First-principles data

[r2SCAN] substitutional Ni on the Ru sublattice at the Σ9 (221)/[11̄0] STGB in CsCl-type RuAl, area per solute atom of 0.80 nm² (remark: not checked against measurements): lowest segregation energy, referenced to a substitutional site in bulk RuAl (negative values favour segregation) = 0.01 eV